First-principles data

HSE predicts that HfMnPt$_2$ (space group I4/mmm, tetragonal) has a formation energy of -1.02 eV/atom. GGA-PBEsol predicts that Pt$_6$CdAg$_3$ (space group Pm, monoclinic) has a volume of 15.6 Å³/atom.